Calculated properties

rev-vdW-DF2 predicts that Ir(C2H4)_ads → Ir_ads + C2H4_ads on iridium (100) (remark: an earlier saddle may be higher) has a Ir-C distance in the transition state (breaking bond) of 3.28 Å, a magnitude of the transition state's imaginary frequency (rigid slab) of 107 cm-1, a net Bader charge on the adsorbate in the transition state of -0.17 e and a zero-point correction to the forward barrier of -0.03 eV.